Calculated properties

PBEsol predicts that MoSi7C8 (P3m1) has a lattice constant a of 3.085 Å and a lattice constant c of 20.64 Å.
r2SCAN gives CoNi2CuAl4 (P4mm) a lattice constant a of 2.883 Å and a lattice constant c of 11.50 Å.
r2SCAN predicts that Ba3FeSn2O9 (P-3m1) has a lattice constant a of 5.755 Å and a lattice constant c of 7.061 Å.
r2SCAN predicts that C15 LaFe2 (Fd-3m) has a lattice constant a of 7.556 Å.